Calculated properties

compound, case, method, remark, ²H QCC (C_Q) [MHz], electric-field-gradient (EFG) asymmetry η
low-density amorphous InGaZnO4 (5.24 g/cm³), "H atom (neighbours Ga at 1.64 Å (which has 4 O), Zn at 1.82 Å (3 O); nearest O at 2.73 and 2.80 Å) at an O vacancy holding two H (charge 0; as two H on metals; the missing O was bonded to 1 In, 1 Ga and 1 Zn; nearest metals Ga at 1.7 Å, Zn at 2.0 Å, In at 2.6 Å, Zn at 3.0 Å and In at 3.6 Å)", LAK on r2SCAN geometries, "such values missed their lab check, which had only other elements; a learned potential made the glass; includes a lasting rearrangement of the glass", 0.073, 0.24